crystal  system  theory  remark  oxygen-17 quadrupolar coupling C_Q [MHz]  EFG asymmetry parameter η
amorphous InGaZnO4 of low density (5.24 g/cm³)  O atom (bonded to 4 Zn; 3.85 Å from the defect) at interstitial H (charge +1; as a hydroxyl; nearest metals Ga at 2.4 Å, Zn at 2.5 Å, In at 2.9 Å, Zn at 2.9 Å and Zn at 3.0 Å)  DFT (r2SCAN)  such values missed their lab check; a learned potential made the glass; includes a lasting rearrangement of the glass  1.23  0.76